First-principles data

LaAlSe2 in P21, monoclinic; PBE0; calculated band gap 1.22 eV
Cs2CaI4 in I4/mmm, tetragonal, biaxial ε∥ = +0.8%, (001) plane; PBEsol+SOC; calculated band gap 3.46 eV
Sr3BaS4 in Cmmm, orthorhombic; sX-LDA; calculated band gap 2.81 eV
CaPt2B2C in I4/mmm, tetragonal; AM05; calculated band gap 0.00 eV
Cs2AgF3 in Immm, orthorhombic; DD-r2SCANH; calculated band gap 6.50 eV
Nb4Mn in I4/m, tetragonal, biaxial ε∥ = +3%, (001) plane; HISS; calculated band gap 0.00 eV
Sn2C9Si in P3m1; TASK; calculated band gap 0.00 eV
TiNbRu2 in P4/mmm, tetragonal, +2.4% shear, axes [100] and [001]; HSE12; calculated band gap 0.00 eV
Cd3ZnSeTe3 in R3m, rhombohedral, biaxial ε∥ = -0.75%, (10-10) plane; r2SCAN+D3(BJ)-ATM; calculated band gap 0.91 eV
Ta4VC2N3 in P3m1, trigonal; r²SCAN; calculated band gap 0.00 eV
TiNbAl2 in Pmn21, orthorhombic; PBEsol; calculated band gap 0.00 eV
CaPdPtGe2 in I-4m2; r²SCAN; calculated band gap 0.00 eV
Li2Be2PBi in P4mm, tetragonal; HSE06; calculated band gap 0.89 eV
MgSc2SnN4 in I-42m, tetragonal; HSE06; calculated band gap 3.21 eV
KHg2InSe4 in I222, orthorhombic; HSE06; calculated band gap 2.27 eV
Lu4CNO2 in I4/mmm, tetragonal; HSE06; calculated band gap 0.00 eV